When C22H30MgN4O12 (P-1) is calculated with r2SCAN+rVV10, the field gradient Vzz (Mg) is 0.74 ×10²¹ V/m², the field gradient's asymmetry (Mg) is 0.52, the quadrupole coupling size (Mg) is 3.55 MHz and the highest NQR line (Mg) is 1.02 MHz.
We ran r2SCAN+rVV10 on C12H9NO4 (P-1, no. 2) and found that its field gradient Vzz (N) is -7.13 ×10²¹ V/m², its field gradient's asymmetry (N) is 0.23, its quadrupole coupling size (N) is 3.52 MHz and its highest NQR line (N) is 2.84 MHz.
When Li2MoBr6 (R-3) is calculated with r2SCAN+U+rVV10, the field gradient Vzz (Li) is -0.007 ×10²¹ V/m², the field gradient's asymmetry (Li) is 0.00, the quadrupole coupling size (Li) is 0.0068 MHz, the highest NQR line (Li) is 0.0034 MHz, the field gradient Vzz (Mo) is 14.4 ×10²¹ V/m² and the field gradient's asymmetry (Mo) is 0.00.
When EuBi2O4Br (P4/mmm) is calculated with DFT (r2SCAN), the field gradient Vzz (Bi) is -21.8 ×10²¹ V/m², the field gradient's asymmetry (Bi) is 0.00, the quadrupole coupling size (Bi) is 222 MHz, the highest NQR line (Bi) is 37.0 MHz, the field gradient Vzz (O) is 6.62 ×10²¹ V/m² and the field gradient's asymmetry (O) is 0.83.
When Ti4CuGaN2 (P-6m2, no. 187) is calculated with DFT (r2SCAN), the field gradient Vzz (Cu) is -6.71 ×10²¹ V/m², the field gradient's asymmetry (Cu) is 0.00, the quadrupole coupling size (Cu) is 35.7 MHz, the highest NQR line (Cu) is 17.8 MHz, the field gradient Vzz (Ga) is -14.4 ×10²¹ V/m² and the field gradient's asymmetry (Ga) is 0.00.
We ran DFT (r2SCAN) on SrSeO3 (P21/c) and found that its field gradient Vzz (Sr) is -4.89 ×10²¹ V/m², its field gradient's asymmetry (Sr) is 0.53, its quadrupole coupling size (Sr) is 36.1 MHz, its highest NQR line (Sr) is 5.87 MHz, its field gradient Vzz (Se) is -35.4 ×10²¹ V/m² and its field gradient's asymmetry (Se) is 0.06.
We ran DFT (r2SCAN) on CaRh4Ga6 (P-6m2, no. 187) and found that its field gradient Vzz (Ca) is -1.45 ×10²¹ V/m², its field gradient's asymmetry (Ca) is 0.00, its quadrupole coupling size (Ca) is 1.43 MHz and its highest NQR line (Ca) is 0.307 MHz.
We ran DFT (r2SCAN) on Rb2Ca2(SO4)3 langbeinite and found that its field gradient Vzz (S) is 0.35 ×10²¹ V/m², its field gradient's asymmetry (S) is 0.83, its quadrupole coupling size (S) is 0.586 MHz and its highest NQR line (S) is 0.325 MHz.